formula  space group  case  method  result  measured
Sc2GeSb2Te7  P-3m1, trigonal  neutral antisite Sb on the Sc sublattice, calculated in a cell of 36 atoms  MN12-SX  computed largest gap near EF 0.641 eV; computed E_LUMO − E_HOMO 0.641 eV  -
Pb4Mg2S5Se  Pmm2, orthorhombic  neutral S vacancy (site 2 of 5), calculated in a cell of 24 atoms  LC-ωPBE  computed largest gap near EF 4.322 eV; computed E_LUMO − E_HOMO 4.322 eV  -
potassium tantalate  C2/m, monoclinic  -  GAM  computed largest gap near EF 4.122 eV; computed E_LUMO − E_HOMO 4.122 eV  KTaO3 (perovskite): band gap = 3.5 eV (indirect)
AlLuB2O6  R-3, rhombohedral  Sn-for-Al substitution, substitution level 1/4  DD-PBE0  computed largest gap near EF 4.233 eV; computed E_LUMO − E_HOMO 2.337 eV; net spin magnetization integrated over the cell 1 Bohr magnetons; maximum site-projected spin moment 0.287 Bohr magnetons  -